When a (10-1)-oriented surface of barium uranium arsenide Ba2UAs3 (C2/m) is calculated with r2SCAN meta-GGA, the γ_surf is 0.49 J/m^2.
We ran r2SCAN meta-GGA on the (101) surface of Hf4CN (Imma) and found that its γ_surf is 2.23 J/m^2.
We ran r2SCAN meta-GGA on a (021)-oriented surface of barium yttrium fluoride BaY2F8 (C2/m) and found that its γ_surf is 0.67 J/m^2.
When a (102)-oriented surface of tetragonal HfO2 is calculated with r2SCAN meta-GGA, the γ_surf is 1.48 J/m^2.